DFT results

r2SCAN meta-GGA predicts that CuGaTeS (Cc) has a shortest Cu–S bond length of 2.29 Å, a shortest Ga–S bond length of 2.33 Å and a shortest Cu–Te bond length of 2.58 Å.

r2SCAN meta-GGA predicts that defect chalcopyrite cadmium thioaluminate (I4̄, no. 82) has a shortest Al–S bond length of 2.26 Å and a shortest Cd–S bond length of 2.55 Å.

r2SCAN meta-GGA gives NaBa3BiO6 (R-3c) a shortest Bi–O bond length of 2.13 Å, a shortest Na–O bond length of 2.48 Å and a shortest Ba–O bond length of 2.64 Å.

r2SCAN meta-GGA predicts that tricalcium uranate (R3̄, no. 148) has a shortest U–O bond length of 2.08 Å and a shortest Ca–O bond length of 2.30 Å.

r2SCAN meta-GGA gives Mg₃CdO₄ (Pmn2₁, no. 31) a shortest Mg–O bond length of 1.96 Å and a shortest Cd–O bond length of 2.18 Å.

r2SCAN meta-GGA gives zinc orthotitanate (Imma, no. 74) a shortest Ti–O bond length of 1.94 Å and a shortest Zn–O bond length of 1.96 Å.

r2SCAN meta-GGA gives Sc2Ti2N3 (C2/m) a shortest Ti–N bond length of 2.06 Å and a shortest Sc–N bond length of 2.21 Å.

r2SCAN meta-GGA predicts that Mg₂HfO₄ (Fd3̄m, no. 227) has a shortest Hf–O bond length of 1.96 Å and a shortest Mg–O bond length of 2.09 Å.